At the r2SCAN level, Zr substituting for Ni in NiSi in Pnma, orthorhombic shows an Ω_rel (supercell size: 192 sites) of 16.0 Å3, a shortest defect–Si distance of 2.51 Å, a Zr defect-atom offset from the site center, Δr of 0.32 Å and a QTAIM charge of the Zr defect atom of 1.34 e.
According to HSE06 on r2SCAN+rVV10 geometries, sphalerite-type GaN with Sc occupying 25% of the cation sublattice (zero external stress, random alloy modelled by one Ga₃₆Sc₁₂N₄₈ SQS) (remark: not checked against measurements) has a highest occupied level relative to that of the wurtzite phase, aligned at the anions of -0.07 eV and an E_CBM − E_CBM(wurtzite), aligned at the anions of 0.03 eV.
According to ωB97X-D3(BJ), gaseous SbH2(SMe)⁻ (doublet, anion of: dihydrido(methanethiolato)antimony) has an energy of zero-point vibrations of 1.376 eV, a lowest harmonic frequency of 110 cm⁻¹ and a largest harmonic wavenumber of 3090 cm⁻¹.
According to HSE06, an O atom (bonded to 3 Si at 1.69 to 1.75 Å; 4.0 Å from the defect's centre; 0.4 Å into the amorphous SiO2 from the interface) at an O vacancy (charge +2; 2.7 Å into the amorphous SiO2 from the interface) in a stack of SiO₂/Si₃N₄ stack (remark: one small model of the interface) has a q_O (IAO, ground state) of -0.87 e.
At the r2SCAN+rVV10 level, a gain peak (mostly the symmetric C-H stretch of CH3 bonded to N) in the infrared difference spectrum (after less before, reacting groups only, field normal to the surface, 20 cm-1 line width) of the step O-H* + O-Hf(C5H5)(NMe2)2* → (O)2Hf(C5H5)(NMe2)* + HNMe2 (earlier: HfCp(NMe2)3 binds at O-H and loses NMe2 as HNMe2) on amorphous SiO2 with 4.1 OH per nm² (1.5 nm² cell) (remark: not checked against measurements; one small patch, and a learned potential made the glass; the product may have lower forms) shows an IR intensity gain per cell, expressed as a single line of equal peak height of 35 km/mol.
At the B2GP-PLYP-D3(BJ)//ωB97X-D3(BJ) level, the gas-phase dissociative ionization e⁻ + SiI(OMe) → SiI⁺ + OCH3 + 2 e⁻ (remark: not checked against measurements) shows a thermochemical reaction threshold ΔE(0 K) of 11.82 eV.
At the r2SCAN with HSE06 band edges level, interstitial Zn in wurtzite BeO in P63mc (in the growth that favours it most, with chemical potentials relative to the elements of 0 eV for Zn) (remark: a lower state may be missing; an unsure finite-size correction; not checked against measurements) shows an E_form at the VBM (q = -3) of 36.67 eV and an E_form at the VBM (q = -4) of 45.78 eV.
At the LDA level, polar orthorhombic (Pca2_1) ZrO₂, La on 6.25% of cation sites, Ge on 3.12% of cation sites, compensating O vacancies on 1.56% of O sites (at zero stress, single quasirandom Zr₂₉La₂GeO₆₃ supercell without domain walls, tensor axes: 1 long axis, 3 along P (P = 0 in fluorite)) (remark: not checked against measurements; uncertain, as one strain is very soft) shows a piezoelectric coefficient d33 of -2.8 pm/V, a piezoelectric coefficient d31 of 1.0 pm/V, a piezoelectric coefficient d32 of -2.7 pm/V, a piezoelectric coefficient d15 of 7.5 pm/V and a piezoelectric coefficient d24 of 11.3 pm/V.
At the HSE06-D3(BJ)//r2SCAN+rVV10 level, the etch step *ZnF2 + *O + HF(g) + H2O(g) → *ZnF2-F + *O-H + H2O(g) (HF splitting its H-F bond over ZnF2 and O, with H2O as the proton's relay) on fluorinated wurtzite ZnO(0001), with 5.6 bridging F per nm² (surface unit cell of 1.08 nm²) (remark: not checked against measurements; other bonds change too; the polar slab has an unscreened field; the product isn't quite the equation's) shows an E_rxn, isolated reactants to isolated products of -0.74 eV, an energy of the adsorbed product state with respect to the separated reactants of -1.79 eV and a desorption energy of the gaseous reaction product of 1.06 eV.
At the ωB97M-V//ωB97X-D3(BJ) level, the gas-phase ion-pair formation e⁻ + PdCp(allyl) → PdCp⁺ + allyl⁻ + e⁻ (remark: not checked against measurements) shows a thermochemical reaction threshold ΔE(0 K) of 9.28 eV.
At the r2SCAN + SOC + Boltzmann transport with a constant mean free path level, LiNi2Sn in Fm-3m (r2SCAN structure) (remark: not checked against measurements; the lattice has imaginary phonons at 295 K in one or more functionals) shows a transverse Lorentz-force magnetoresistance Δρ/ρ (mean over three axes, B × MFP = 100 T nm) of 0.80 %, a transverse Lorentz-force magnetoresistance Δρ/ρ (mean over three axes, B × MFP = 1000 T nm) of 21 %, a three-axis-averaged longitudinal orbital magnetoresistance at Bλ = 100 T·nm of 0.12 % and a three-axis-averaged longitudinal orbital magnetoresistance at Bλ = 1000 T·nm of 3.8 %.
At the r2SCAN on HSE06 geometries level, Cr substituting for Si in β-Si₃N₄ (charge +1, spin 1/2, about Cs symmetry, nucleus: Cr with 4 N at 1.77 to 1.79 Å, part of the defect and with the most spin) (remark: transition-metal guests' couplings missed their lab check; the orbital term is left out, and may be large; in a test radical the isotropic part was over 25% off the all-electron value) shows an axial part (A∥ − A_iso)/2 of the ⁵³Cr hyperfine tensor of -19.8 MHz.
According to r2SCAN, alpha-Al₂O₃ has a maximum phonon frequency of 27.1 THz, a speed of sound of the slow TA branch averaged over all directions of 6.28 km s⁻¹, a speed of sound of the fast TA branch averaged over all directions of 6.77 km s⁻¹ and an orientation-averaged P-wave velocity VP of 11.0 km s⁻¹.
According to BEEF-vdW on rescaled rev-vdW-DF2 geometries, a single Ti dopant replacing a host atom 5.4 Å under the Cu(100) surface (remark: the same calculation in rev-vdW-DF2 missed its lab check on pure metals) has an energy to replace one copper atom with titanium using the elemental solids as reservoirs of 0.16 eV.
According to harmonic transition-state theory on optB88-vdW//rev-vdW-DF2, the reaction CHCHCHCHCH* + O* → CHCHCHCHC* + OH* on the Rh(111) surface (remark: the same calculation in rev-vdW-DF2 missed its lab check on barriers) has a base-10 logarithm of the per-site forward rate constant in s⁻¹ at 200 °C and unit coverages of 0.3, a base-10 logarithm of the per-site forward rate constant in s⁻¹ at 300 °C and unit coverages of 2.6, a base-10 logarithm of the per-site forward rate constant in s⁻¹ at 400 °C and unit coverages of 4.2 and a log10(k_rev/s⁻¹) at 300 °C, per site at unit coverages of 2.7.
At the r2SCAN + Boltzmann transport level, delta′-Al₃Li (remark: this method missed its lab check) shows a phonon contribution to the electrical resistivity at 295 K of 4.58 μΩ cm, a phonon contribution to the electrical resistivity at 373 K of 6.07 μΩ cm and a phonon contribution to the electrical resistivity at 673 K of 11.6 μΩ cm.
According to LAK on r2SCAN geometries, a Zn atom (bonded to 5 O; 3.13 Å from the defect) at interstitial H (charge +1; as a hydroxyl; nearest metals Ga at 2.5 Å, Ga at 2.6 Å, In at 2.6 Å, Ga at 2.9 Å and Zn at 3.1 Å) in InGaZnO₄ with an amorphous structure (remark: such values missed their lab check; a learned potential made the glass) has a ⁶⁷Zn quadrupolar coupling constant C_Q of 30.4 MHz.
At the scalar-relativistic Hartree-Fock level, an isolated Mg⁰–Ba⁰ atom pair (lowest-energy state found, separate α and β spatial orbitals) (remark: unlike r2SCAN's) shows a net number of unpaired electrons at 2.8 Å of 0.00, a net number of unpaired electrons at 3 Å of 0.00 and a net number of unpaired electrons at 3.25 Å of 0.00.
According to harmonic transition-state theory on r2SCAN+rVV10//rev-vdW-DF2, the reaction RhCl(CO)2* → Rh(CO)2* + Cl* on Si-terminated MnP-type RhSi(011) (axes b < a < c) (remark: the same calculation in rev-vdW-DF2 missed its lab check on barriers; it probably has a faster way to split) has a 200 °C forward rate constant, log10(k/s⁻¹) of 10.7, a 300 °C forward rate constant, log10(k/s⁻¹) of 11.1, a 400 °C forward rate constant, log10(k/s⁻¹) of 11.4, a log10(k_rev/s⁻¹) at 300 °C, per site at unit coverages of 4.5 and a log10 of the reactive uptake coefficient per gas-surface collision at T = 300 °C of 0.0.
At the B3LYP-D4/C-PCM level, the first transition state for Si-N bond cleavage in the silicon nitride cluster model Si(NH₂)(OH)₂-N(SiH₃)₂ by HF in water (3 further explicit waters, etchant at 1 mol/L, associative path; at this point: Si-F forms) shows a Si–N distance to the leaving group of 1.746 Å, an absolute value of the imaginary frequency of 154 cm⁻¹, an incipient Si–F bond length of 2.259 Å and a forming bond–leaving group bond angle of 174 °.
At the r2SCAN+rVV10 level, the reaction P=O + H2O → P(OH)-OH of one molecule with one P=O bond in P2O5-SiO2 glass with an atomic ratio Si:P of 8:1 (model composition Si₃₂P₄O₇₄) (at one 1.45 Å bond picked for a low transition state, with the attacked P bonded to 4 O, and the double bond's O to 1 P, at the transition state) (remark: the glass is a bond-switching model) shows a net Bader charge of the phosphorus atom under attack of 3.72 e, a Bader net atomic charge q(O) of the double-bond oxygen of -1.42 e, a net atomic charge of the molecule's O from Bader analysis of -1.29 e and a partial charge (Bader) on the transferred H of 0.63 e.
According to DD-RSH-CAM, a Na interstitial defect in zeta-Nb₂O₅ (remark: a lower state may be missing; this method missed its lab check) has a (+/0) thermodynamic transition level above the valence band edge of 4.47 eV and a (+/0) thermodynamic transition level below the conduction band edge of 0.50 eV.
At the r2SCAN-D4//ωB97X-D3(BJ) level, the reaction RhOI₂(g) + e⁻ → RhOI(g) + I⁻(g) (remark: not checked against measurements) shows a thermochemical reaction threshold ΔE(0 K) of -0.71 eV.
According to PBEsol, interstitial N in diamond cubic Si in Fd-3m (neutral, 1 unpaired electron) (remark: from a small supercell, whose images affect the defect strongly) has a nearest-neighbor N–Si distance of 1.74 Å, a N–Si stretching force constant for the nearest Si atom of 18.5 eV/Å², a 2nd to 3rd shortest N–Si interatomic distance of 1.77 Å and a radial force constant kr between N and each of the 2nd to 3rd closest neighbouring Si atoms of 13.9 eV/Å².
At the r2SCAN+rVV10 level, a Si dangling bond (backed by one Ge, one O and one Si) near the interface of HfO2/SiO2 on Si0.75Ge0.25(001) strained to Si (0.6 Å into the Si0.75Ge0.25 from interface 1, the upper (001) face of Si0.75Ge0.25 against SiO2, total charge 0, reaction: Si• + HF → Si-F + H) (remark: one path at one site in one model; the released atom ends up bonded, not free; the reactants have a lower arrangement; not checked against measurements) shows an ETS − EIS of 0.94 eV and a reaction energy (negative = exothermic) of -0.89 eV.
According to PBEsol, the band of the Hf-N stretch of N bonded to two C and Hf (mixed with the rock of CH3 bonded to N; skeletal bend at N bonded to two C and Hf; the 2nd highest in wavenumber of 3 such; one mode per cell) at the reacting site after the step O-H* + Hf(NEtMe)4 → O-Hf(NEtMe)3* + HNEtMe on Ge(100)-(2×1), with one OH and one H on each dimer, and every OH on the same side of the row (1.3 nm² cell) (remark: the product may have lower forms) has a harmonic frequency of 502 cm⁻¹.
At the PBE0-D3(BJ) level, gaseous SbI2 shows an interatomic distance between the central antimony atom and the iodine atom of the ligand of 2.699 Å, a partial charge on the central Sb from IAO population analysis of 0.35 e and a q_Bader(Sb), central atom of 0.68 e.
According to RPBE + transition-state theory with a kT/h prefactor, an unsaturated Ga bond with As_2O back-bonds near the interface of Al₂O₃ on cation-terminated In₀.₅Ga₀.₅As(001) (0.5 Å into the In0.5Ga0.5As from interface 2, the lower cation-terminated (001) face of In0.5Ga0.5As against Al2O3, total charge 0, reaction: among the atoms of Ga• + HF, a step that breaks In-As, In-F, Al-O and O-H and forms Ga-F, In-H and Al-F) (remark: one path at one site in one model; a more direct path may be much lower; the products have a lower arrangement; not checked against measurements) has a log10(k_reverse [s⁻¹]) at 125 °C, incl. ZPE of 10.7 and a log10(k_reverse [s⁻¹]) at 400 °C, incl. ZPE of 11.9.
At the scalar-relativistic Hartree-Fock level, an isolated Cl⁰–Ga⁰ atom pair (lowest-energy electronic solution found, vs. two non-interacting atoms) (remark: not checked against measurements) shows an interaction energy at a separation of 0.5 Å of 1033.7 eV, an interaction energy at a separation of 0.6 Å of 564.7 eV, an interaction energy at a separation of 0.7 Å of 318.5 eV, an interaction energy at a separation of 0.8 Å of 191.9 eV, an interaction energy at a separation of 0.9 Å of 122.3 eV and an interaction energy at a separation of 1 Å of 80.41 eV.
According to r2SCAN+rVV10, SiH(NMe2)3 adsorbed on fluorinated monoclinic HfO2(001), with 7.6 bridging F per nm² (associative (non-dissociative) adsorption at 0.95 nm⁻²) (remark: partly dissociated, with a bond stretched by over 18%; one of several forms of this termination; the surface is metastable, as it has a lower form) has a surface distortion energy of 1.80 eV, a deformation energy of the adsorbate of 4.33 eV, an interaction term of the adsorption energy, with adsorbate and surface in their deformed geometries of -7.93 eV and a non-local dispersion part of the adsorption energy of -0.91 eV.
At the scalar-relativistic r2SCAN level, an isolated pair of neutral Ti and Mo atoms (lowest electronic state found) shows an energy difference ΔE between the second-lowest and lowest electronic configurations found at a separation of 0.3 Å of 0.71 eV, an energy difference ΔE between the second-lowest and lowest electronic configurations found at a separation of 0.35 Å of 0.70 eV, an energy difference ΔE between the second-lowest and lowest electronic configurations found at a separation of 0.4 Å of 0.54 eV, an energy difference ΔE between the second-lowest and lowest electronic configurations found at a separation of 0.45 Å of 0.20 eV, an energy difference ΔE between the second-lowest and lowest electronic configurations found at a separation of 0.8 Å of 0.92 eV and an energy difference ΔE between the second-lowest and lowest electronic configurations found at a separation of 1.4 Å of 0.63 eV.
According to B2GP-PLYP-D3(BJ)//ωB97X-D3(BJ), the gas-phase ion-pair formation e⁻ + SiFBr2I → SiBr2I⁺ + F⁻ + e⁻ (remark: not checked against measurements) has a thermochemical reaction threshold ΔE(0 K) of 10.29 eV.